[r2SCAN, for its lowest face] hexagonal Ga1 N2 Ti3 (#194): specific surface energy = 1.69 J m⁻², work function Φ = 3.57 eV
[r2SCAN+rVV10, for its lowest face] cubic SrTiO3 (#221): specific surface energy = 1.41 J m⁻², E_vac − E_VBM for this surface = 4.23 eV
[r2SCAN, for its lowest face] Sc3Mg3Pd2 (P4/mmm): specific surface energy = 0.82 J m⁻², work function Φ = 3.13 eV
[r2SCAN+rVV10, for its lowest face] trigonal Mn2 Se6 Ti1 (#164): specific surface energy = 0.18 J m⁻², work function Φ = 5.33 eV
[r2SCAN, for its lowest face] tetragonal Ca5 In3 (#140): specific surface energy = 0.58 J m⁻², work function Φ = 3.07 eV
[r2SCAN, for its lowest face] tetragonal Sb1 Zr2 (#139): specific surface energy = 1.28 J m⁻², work function Φ = 3.81 eV
[r2SCAN, for its lowest face] orthorhombic Ca1 La1 Pt2 (#38): specific surface energy = 0.75 J m⁻², work function Φ = 2.50 eV
[r2SCAN+rVV10, for its lowest face] orthorhombic As1 Ge4 Te5 (#71): specific surface energy = 0.33 J m⁻²
[r2SCAN, for its lowest face] Ti2GaC MAX phase (P63/mmc): specific surface energy = 2.01 J m⁻², work function Φ = 3.96 eV
[r2SCAN+rVV10, for its lowest face] orthorhombic Cu1 P1 Se1 (#62): specific surface energy = 0.50 J m⁻², work function Φ = 5.35 eV
[r2SCAN+rVV10, for its lowest face] orthorhombic La3 Pt1 Si3 (#44): specific surface energy = 0.77 J m⁻², work function Φ = 2.50 eV
[r2SCAN+rVV10, for its lowest face] monoclinic Ga1 Na1 P1 (#12): specific surface energy = 0.36 J m⁻², E_vac − E_VBM for this surface = 2.86 eV
[r2SCAN, for its lowest face] tetragonal Cu1 Pd1 Zr1 (#107): specific surface energy = 1.57 J m⁻², work function Φ = 4.18 eV
[r2SCAN, for its lowest face] Sc5Ga2O2 (Imma): specific surface energy = 0.99 J m⁻², work function Φ = 3.12 eV
[r2SCAN, for its lowest face] orthorhombic Mg1 N5 Ti4 (#71): specific surface energy = 1.40 J m⁻², work function Φ = 2.83 eV
[r2SCAN+rVV10, for its lowest face] monoclinic Ca3 Ge3 Pd1 (#12): specific surface energy = 0.76 J m⁻², work function Φ = 2.63 eV